Simulation summary

Al₃C₃Lu (#194) / r²SCAN / bulk modulus B0: 173 GPa
MgO₁₀P₂Ti₂ (#14) / the study of doping limits (r2SCAN, against HSE06's band edges) / n-type pinning energy below the CBM: 0.34 eV / p-type pinning energy relative to the VBM: 1.89 eV
Ag₂Mg₃ (#139) / r2SCAN+rVV10 / crystal elongation from the Wulff construction: 1 / Wulff shape flatness: 1.18 / Wulff area fraction of the main facet family: 36 % / average surface energy γ_avg of the Wulff particle: 1.04 J/m² / nanoparticle formation energy (size 5 nm): -0.006 eV atom⁻¹ / Wadell sphericity of the Wulff polyhedron: 0.95
Ga₂PSb (#160) / r2SCAN+rVV10 / magnetic moment per atom: 0.0 μ_B/atom
C₃Hf₂Nb₂ (#12), (001) facet / r²SCAN / work function: 3.6 eV
Al₂NZr₃ (#213), neutral missing aluminum atom (VAl) / r²SCAN / M_tot(with vacancy) − M_tot(pristine): -0.28 Bohr magnetons
Ti2Mn4Al3 (P-3m1), neutral Ti vacancy, Ti-rich / r²SCAN / defect formation energy: 2.0 eV
Co₃GePb₅ (#12), (110) facet / r²SCAN / work function: 4.0 eV